Calculated properties

Within r²SCAN, a neutral Ga-site vacancy (site 3 of 3) in monoclinic Ga5 In1 P6 in P2, no. 3 (24-atom cell) is found to have an average outward relaxation of the first-neighbor shell around the defect of -0.102 Å and a largest host-atom relaxation distance of 0.124 Å.
A neutral Mn-site vacancy (15-fold site) in orthorhombic Fe1 Mn3 P2 in Pmc2_1, no. 26 (24-atom cell) was studied in PBEsol, where its average outward relaxation of the first-neighbor shell around the defect equals -0.006 Å and its largest host-atom relaxation distance equals 0.102 Å.
Neutral Al on the Si site in tetragonal Al3 La1 Si1 in I4mm, no. 107 (25-atom cell) was studied in r²SCAN, where its average outward relaxation of the first-neighbor shell around the defect equals 0.044 Å and its largest host-atom relaxation distance equals 0.050 Å.
Within r2SCAN+rVV10, a neutral Se vacancy (site 1 of 6) in W3ReS2Se6 in Pm (24-atom cell) is found to have an average outward relaxation of the first-neighbor shell around the defect of -0.061 Å and a largest host-atom relaxation distance of 0.170 Å.
A neutral Mg-site vacancy in rhombohedral Cd1 Mg1 Te4 Zn2 in R3m, no. 160 (32-atom cell) was studied in r²SCAN, where its average outward relaxation of the first-neighbor shell around the defect equals -0.146 Å and its largest host-atom relaxation distance equals 0.164 Å.
Neutral Ti on the Ta site (next to 12 Co and 4 Ta) in tetragonal Co8 Ta3 Ti1 in P-4m2, no. 115 (24-atom cell) was studied in r²SCAN, where its average outward relaxation of the first-neighbor shell around the defect equals -0.008 Å and its largest host-atom relaxation distance equals 0.017 Å.
A neutral Si-site vacancy in tetragonal Cu1 Ga1 Se4 Si1 in I-4, no. 82 (35-atom cell) was studied in r²SCAN, where its average outward relaxation of the first-neighbor shell around the defect equals -0.471 Å and its largest host-atom relaxation distance equals 0.776 Å.
Neutral S on the Te site (site 2 of 3) in monoclinic S1 Se2 Te3 Zn6 in Cm, no. 8 (24-atom cell) was studied in HSE06, where its average outward relaxation of the first-neighbor shell around the defect equals -0.195 Å and its largest host-atom relaxation distance equals 0.230 Å.
A neutral Bi vacancy (site 2 of 2) in Sc4AsSbBi2 in P2/m (32-atom cell) was studied in r²SCAN, where its average outward relaxation of the first-neighbor shell around the defect equals -0.013 Å and its largest host-atom relaxation distance equals 0.048 Å.
Within r²SCAN, a neutral Ca-on-Mg antisite in Ca2MgZn3 in R-3m (24-atom cell) is found to have an average outward relaxation of the first-neighbor shell around the defect of 0.105 Å and a largest host-atom relaxation distance of 0.138 Å.
Within r²SCAN, neutral Au on the Cu site in orthorhombic Au5 Cu2 Mn1 in Pbam, no. 55 (32-atom cell) is found to have an average outward relaxation of the first-neighbor shell around the defect of 0.051 Å and a largest host-atom relaxation distance of 0.130 Å.
Within r²SCAN, a neutral Na-site vacancy in cubic As1 Na1 Sr1 in F-43m, no. 216 (24-atom cell) is found to have an average outward relaxation of the first-neighbor shell around the defect of 0.079 Å and a largest host-atom relaxation distance of 0.082 Å.
Within r²SCAN, a neutral Sc-site vacancy (site 3 of 3) in monoclinic Sc5 Se8 in C2/m, no. 12 (26-atom cell) (remark: doubtful: the cell, or its vacuum, may be too small for this result) is found to have an average outward relaxation of the first-neighbor shell around the defect of 0.121 Å and a largest host-atom relaxation distance of 0.823 Å.
Within r²SCAN, a neutral F-site vacancy (site 1 of 2) in monoclinic F4 H4 O2 Rb1 V1 in C2/c, no. 15 (24-atom cell) is found to have an average outward relaxation of the first-neighbor shell around the defect of 0.045 Å and a largest host-atom relaxation distance of 1.164 Å.
A neutral N-site vacancy (site 4 of 4) in triclinic Ge3 N4 O2 Si1 in P1, no. 1 (30-atom cell) was studied in r²SCAN, where its average outward relaxation of the first-neighbor shell around the defect equals -0.080 Å and its largest host-atom relaxation distance equals 0.337 Å.
Neutral Cu on the Ag site in trigonal Ag2 Al9 Cu1 in P-3, no. 147 (36-atom cell) was studied in r²SCAN, where its average outward relaxation of the first-neighbor shell around the defect equals -0.056 Å and its largest host-atom relaxation distance equals 0.084 Å.
A neutral Cr-site vacancy in orthorhombic Cr2 Mn1 O8 W1 in Cmmm, no. 65 (24-atom cell) was studied in r²SCAN (remark: not the ground state), where its average outward relaxation of the first-neighbor shell around the defect equals 0.148 Å and its largest host-atom relaxation distance equals 0.266 Å.
A neutral As vacancy (5-fold site) in MoAs2 in Cmc21 (36-atom cell) was studied in r²SCAN, where its average outward relaxation of the first-neighbor shell around the defect equals 0.058 Å and its largest host-atom relaxation distance equals 0.117 Å.
A neutral K-site vacancy (6-fold site) in triclinic As1 F6 H1 K2 in P1, no. 1 (30-atom cell) was studied in HSE06, where its average outward relaxation of the first-neighbor shell around the defect equals 0.440 Å and its largest host-atom relaxation distance equals 1.366 Å.
A neutral Sb-site vacancy (site 4 of 4) in monoclinic ordered Ga0.25Al0.75Sb in Cc, no. 9 (32-atom cell) was studied in r²SCAN, where its average outward relaxation of the first-neighbor shell around the defect equals -0.267 Å and its largest host-atom relaxation distance equals 0.895 Å.
A neutral Ga-site vacancy (next to 2 N) in monoclinic Al1 Ga1 N1 P1 in Cm, no. 8 (36-atom cell) was studied in r²SCAN (remark: doubtful: a label or description may not fit the structure that was computed), where its average outward relaxation of the first-neighbor shell around the defect equals 0.398 Å.
Within r²SCAN, a neutral Ir-on-Co antisite in ScIrCoB2 in I-4m2 (25-atom cell) is found to have an average outward relaxation of the first-neighbor shell around the defect of 0.056 Å and a largest host-atom relaxation distance of 0.060 Å.
Within PBEsol, a neutral Cu-site vacancy in hexagonal Cu1 Si1 Tb1 in P6_3/mmc, no. 194 (24-atom cell) is found to have an average outward relaxation of the first-neighbor shell around the defect of 0.011 Å and a largest host-atom relaxation distance of 0.045 Å.
A neutral Ti-on-Mo antisite in ZrTiMoCu in F-43m (32-atom cell) was studied in r²SCAN, where its average outward relaxation of the first-neighbor shell around the defect equals 0.049 Å and its largest host-atom relaxation distance equals 0.085 Å.